DFT results

β-Si3N4(0001) with surface densities of 6.0 nm⁻² for NH2 and 6.0 nm⁻² for NH, band of the scissor of NH2 bonded to Si (3 modes per cell) at the reacting site after the step N-H* + Hf(NEtMe)4 → N-Hf(NEtMe)3* + HNEtMe, lateral cell size 1.5 nm² by PBEsol (remark: not checked against measurements; the product may have lower forms; rough, from few k-points) => infrared intensity (per cell, summed over both in-plane directions) 45 km/mol